formula, system, method, average distance from cerium to the coordinated carboxyl oxygen [angstrom], ⟨r(Ce–OH_alcohol)⟩ [angstrom], average Ce–OH₂ bond length [angstrom], number of hydrogen bonds donated to outer-sphere water molecules, number of hydrogen bonds donated to the solute by outer-shell water molecules
aqueous-phase [Ce(C₃H₅O₃)(H₂O)₇]2+, "tricapped trigonal prismatic, doublet, ligand bound by 1 alcohol OH and 1 carboxyl O, protonated at coordinated alcohol O; ligand, in any protonation state: L-lactate", B3LYP-D4/C-PCM with 12 explicit outer waters, 2.474, 2.541, 2.634, 13, 5